Within r2SCAN meta-GGA, Cr5 W3 (Amm2) is found to have a mean atomic volume of 14 Å³ per atom.
Within r2SCAN meta-GGA, Cs1 K1 O1 Rb6 (P1) is found to have a mean atomic volume of 73 Å³ per atom.
Within r²SCAN+rVV10, Ag3 La4 Sb8 (I-42m) is found to have a mean atomic volume of 28 Å³ per atom.
Within r2SCAN meta-GGA, Ni1 S1 Sc2 (Cmcm) is found to have a mean atomic volume of 17 Å³ per atom.
Within r2SCAN meta-GGA, Ir3 Rh1 Si4 Y2 (P-4m2) is found to have a mean atomic volume of 17 Å³ per atom.
Co2 O9 Sr3 Ti1 (C2) was studied in r²SCAN+U, where its mean atomic volume equals 12 Å³ per atom.
Within r2SCAN meta-GGA, Ag1 Ge2 La1 Ni1 (I-4m2) is found to have a mean atomic volume of 19 Å³ per atom.
Rb4AcNp3O12 (Im-3m) was studied in r2SCAN meta-GGA, where its mean atomic volume equals 17 Å³ per atom.